{"formula": "PdAuSb2", "sg": "#164", "xc": "HSE06", "calculated band-gap energy [eV]": 0.00}
{"formula": "YNi4GaAl2", "sg": "#166", "case": "(11-20) slab, 8.0 Å film", "xc": "HSE06", "calculated band-gap energy [eV]": 0.00}
{"formula": "Au8Ag", "sg": "I4/mmm", "case": "(110) surface, 18.3 Å film", "xc": "WC", "calculated band-gap energy [eV]": 0.00}
{"formula": "Sr2CdSb2", "sg": "#36", "case": "(100) slab, 7.1 Å film", "xc": "PBEsol", "calculated band-gap energy [eV]": 0.33}
{"formula": "zirconium nitride (ZrN)", "sg": "#189", "xc": "HSE06", "calculated band-gap energy [eV]": 0.00, "measured": "ZrN (phase not stated): band gap 0 eV (metallic, no gap)"}
{"formula": "Hf4AuS8", "sg": "F-43m", "case": "(001) surface, 5.2 Å film", "xc": "HSE06", "calculated band-gap energy [eV]": 0.00}
{"formula": "Y2ZrAs3", "sg": "#139", "case": "(110) slab, 5.6 Å film", "xc": "HSEsol", "calculated band-gap energy [eV]": 0.00}
{"formula": "ZrTiAs", "case": "(100)-oriented film, about 8 Å thick", "xc": "HSE06", "calculated band-gap energy [eV]": 0.00}